Computed values

- Ca-substituted m-phase Hf₀.₇₅Zr₀.₂₅O₂ (P21/c) with a Ca cation fraction of 3.12% and a compensating O-vacancy fraction of 1.56%, stress-free, one quasi-random Hf23Zr8CaO63 cell: r²SCAN+rVV10 (remark: not checked against measurements) minimum pseudocubic lattice parameter 5.113 angstrom, length of the middle pseudocubic axis 5.197 angstrom, largest pseudocubic lattice parameter 5.283 angstrom
- t-phase Hf₀.₅Zr₀.₅O₂ (space group P42/nmc) with 6.25 cation% Ga and 6.25 cation% P, stress-free, one quasi-random Hf14Zr14Ga2P2O64 cell: r²SCAN+rVV10 (remark: not checked against measurements; the tetragonal cell is distorted, and is tetragonal only on average) minimum pseudocubic lattice parameter 5.042 angstrom, length of the middle pseudocubic axis 5.071 angstrom, largest pseudocubic lattice parameter 5.200 angstrom
- polar orthorhombic (Pca21) ZrO2 with Ga on 6.25% of the cation sites and compensating vacancies on 1.56% of the O sites, clamped to the polar phase's (111) plane at 0% biaxial strain, in its own lowest orientation, one quasi-random Zr30Ga2O63 cell: r2SCAN (remark: not checked against measurements) minimum pseudocubic lattice parameter 5.060 angstrom, length of the middle pseudocubic axis 5.084 angstrom, largest pseudocubic lattice parameter 5.285 angstrom
- Hf₀.₅Zr₀.₅O₂, polar orthorhombic Pca21 structure, O sublattice 1.56% vacant with no charge compensation, clamped to the polar phase's (111) plane at 0% biaxial strain, in its own lowest orientation, one quasi-random Hf16Zr16O63 cell: PBEsol (remark: not checked against measurements) minimum pseudocubic lattice parameter 5.037 angstrom, length of the middle pseudocubic axis 5.048 angstrom, largest pseudocubic lattice parameter 5.240 angstrom
- Sn-doped polar orthorhombic ZrO₂ (Pca2₁) with Sn on 6.25% of cation sites, clamped to the polar phase's (111) plane at +2% biaxial strain, in its own lowest orientation, one quasi-random Zr30Sn2O64 cell: LDA (remark: not checked against measurements) minimum pseudocubic lattice parameter 5.050 angstrom, length of the middle pseudocubic axis 5.061 angstrom, largest pseudocubic lattice parameter 5.270 angstrom
- polar o-Hf₀.₅Zr₀.₅O₂ with 3.12% of the cations replaced by Sr and 1.56% of the O sites left vacant as compensation, clamped to the polar phase's (001) plane at +3% biaxial strain, in its own lowest orientation, one quasi-random Zr16Hf15SrO63 cell: r²SCAN+rVV10 (remark: not checked against measurements) minimum pseudocubic lattice parameter 4.962 angstrom, length of the middle pseudocubic axis 5.197 angstrom, largest pseudocubic lattice parameter 5.420 angstrom
- antipolar orthorhombic (Pbca) ZrO2 with Nd on 6.25% of the cation sites and compensating vacancies on 1.56% of the O sites, clamped to the polar phase's (001) plane at 0% biaxial strain, in its own lowest orientation, one quasi-random Zr30Nd2O63 cell: r2SCAN (remark: not checked against measurements) minimum pseudocubic lattice parameter 5.096 angstrom, length of the middle pseudocubic axis 5.122 angstrom, largest pseudocubic lattice parameter 5.311 angstrom
- t-phase HfO₂ (space group P42/nmc) with 6.25 cation% Mg and 6.25 cation% Mo, stress-free, one quasi-random Hf28Mg2Mo2O64 cell: PBEsol (remark: not checked against measurements; the tetragonal cell is distorted, and is tetragonal only on average) minimum pseudocubic lattice parameter 5.057 angstrom, length of the middle pseudocubic axis 5.061 angstrom, largest pseudocubic lattice parameter 5.153 angstrom
- antipolar Pbca-HfO₂ with 6.25% of the host cations replaced by praseodymium and 1.56% of the oxygen sites left vacant to compensate, stress-free, one quasi-random Hf30Pr2O63 cell: r2SCAN (remark: not checked against measurements) minimum pseudocubic lattice parameter 5.052 angstrom, length of the middle pseudocubic axis 5.103 angstrom, largest pseudocubic lattice parameter 5.256 angstrom
- Al-W co-doped Pbcn HfO₂ (12.5 cat.% Al, 6.25 cat.% W), stress-free, one quasi-random Hf26Al4W2O64 cell: r2SCAN (remark: not checked against measurements) minimum pseudocubic lattice parameter 4.840 angstrom, length of the middle pseudocubic axis 5.146 angstrom, largest pseudocubic lattice parameter 5.680 angstrom
- scandium-doped tetragonal ZrO₂ (space group P42/nmc) with Sc on 12.5% of its cation sites and compensating vacancies on 3.12% of its O sites, clamped to the polar phase's (111) plane at -2% biaxial strain, in its own lowest orientation, one quasi-random Zr28Sc4O62 cell: PBEsol (remark: not checked against measurements) minimum pseudocubic lattice parameter 5.059 angstrom, length of the middle pseudocubic axis 5.072 angstrom, largest pseudocubic lattice parameter 5.134 angstrom
- antipolar orthorhombic (Pbca) HfO2 with Lu on 6.25% of the cation sites and compensating vacancies on 1.56% of the O sites, clamped to the polar phase's (111) plane at 0% biaxial strain, in its own lowest orientation, one quasi-random Hf30Lu2O63 cell: r2SCAN (remark: not checked against measurements) minimum pseudocubic lattice parameter 5.022 angstrom, length of the middle pseudocubic axis 5.091 angstrom, largest pseudocubic lattice parameter 5.240 angstrom
- La/Nb-codoped HfO₂ in the antipolar Pbca phase, 6.25 cation% La and 6.25 cation% Nb, clamped to the polar phase's (001) plane at 0% biaxial strain, in its own lowest orientation, one quasi-random Hf28La2Nb2O64 cell: LDA (remark: not checked against measurements) minimum pseudocubic lattice parameter 4.991 angstrom, length of the middle pseudocubic axis 5.017 angstrom, largest pseudocubic lattice parameter 5.203 angstrom
- antipolar orthorhombic (Pbca) Hf0.25Zr0.75O2 with Si on 3.12% of the cation sites, stress-free, one quasi-random Zr24Hf7SiO64 cell: PBEsol (remark: not checked against measurements) minimum pseudocubic lattice parameter 5.004 angstrom, length of the middle pseudocubic axis 5.064 angstrom, largest pseudocubic lattice parameter 5.224 angstrom
- (La, V) co-doped monoclinic ZrO₂ (P21/c) with 3.12% La and 3.12% V on the cation sites, stress-free, one quasi-random Zr30LaVO64 cell: LDA (remark: not checked against measurements) minimum pseudocubic lattice parameter 5.090 angstrom, length of the middle pseudocubic axis 5.192 angstrom, largest pseudocubic lattice parameter 5.230 angstrom
- antipolar orthorhombic (Pbca) ZrO2 with uncompensated vacancies on 1.56% of the O sites, clamped to the polar phase's (111) plane at +2% biaxial strain, in its own lowest orientation, Zr32O63 cell: r2SCAN (remark: not checked against measurements) minimum pseudocubic lattice parameter 5.100 angstrom, length of the middle pseudocubic axis 5.127 angstrom, largest pseudocubic lattice parameter 5.317 angstrom